First-principles data

Formula, Space group, System, Functional, Average nearest-neighbor distance [Å], Vertical distance between the film's topmost and bottommost nuclei [Å], Separation of the closest pair of atoms [Å]
TiRuO4(100) surface, #65, 12.9 Å thick film, DFT (PBEsol), 1.897, 12.28, 1.835
Ga2AlAs3, Imm2, "(100) surface, 10.0 Å film", DFT (r2SCAN), 2.436, 8.472, 2.417